Rb$_{2}$SiTe$_{2}$Se in No. 12 | r²SCAN+rVV10 | distance to the next valence band: 0.05 eV
C4H10N2O in P21/c | r²SCAN+rVV10 | distance to the next valence band: 0.00 eV
Li$_{2}$LaAtO$_{6}$ in No. 148 | DFT-r2SCAN | distance to the next valence band: 0.00 eV
Ca$_{2}$BiNbO$_{6}$ (calcium bismuth niobium oxide) in No. 36 | DFT-r2SCAN | distance to the next valence band: 0.50 eV
CdGaSbTe in R3m | r²SCAN+rVV10 | distance to the next valence band: 0.00 eV
C$_{6}$H$_{15}$NO$_{4}$ in No. 147 | r²SCAN+rVV10 | distance to the next valence band: 0.00 eV
C6H6Br2 in P3221 | r²SCAN+rVV10 | distance to the next valence band: 0.00 eV
LiSrBS$_{3}$ in No. 62 | DFT-r2SCAN | distance to the next valence band: 0.00 eV